Computed values

compound  symmetry  system  method  remark  result
TiNbN  No. 129  -  r2SCAN  without LO-TO splitting  top zone-centre optical mode 595 1/cm
TeSe2  No. 5  +0.8% uniaxial strain parallel to [010]  rVV10  doubtful: it relaxed to a cell whose proportions differ from the given one's by over 8%  theoretical lowest direct band-gap energy E_dir 0.407 eV